ordered BiSe0.5S0.5 (R3m) | MACE-MPA-0 (machine-learned potential) | volume: 26.8 Å³/atom
InAt3 (C2/m) | r2SCAN+D3(BJ) | volume: 43.0 Å³/atom
TaRu2 (I4/mmm) | r2SCAN meta-GGA | density: 14.06 g/cm³ | mean distance to the nearest neighbour: 2.640 Å | lattice constant a: 2.759 Å | lattice constant c: 11.88 Å | mean distance from the Ta site to its 12 nearest neighbours: 2.844 Å
ordered CdSe0.5Te0.5 (I-42d) | r2SCAN+SOC | calculated band gap: 0.86 eV
Mg6ZnO7 (R-3m) | DFT (PBEsol) | static dielectric constant: 11.6
Hf2NiSi2 (Immm) | r2SCAN+rVV10 | density of states within about 0.2 eV of the Fermi level: 0.569 states/eV per atom
TaNb2Co6Cu3 (Immm) | DFT (PBEsol) | density: 10.48 g/cm³ | mean distance to the nearest neighbour: 2.498 Å | lattice constant a: 4.076 Å | lattice constant b: 5.794 Å | lattice constant c: 12.22 Å | mean distance from Nb to its 8 nearest neighbours: 2.500 Å
TiNi2Si2 (P4/mbm) | DFT-LDA | density of states within about 0.2 eV of the Fermi level: 0.614 states/eV per atom | largest spin moment on one atom: 0.000 μB